First-principles data

Ni3AsS in Pmc21, (010) surface, 12.9 Å film by optB88-vdW -> electron work function 4.86 eV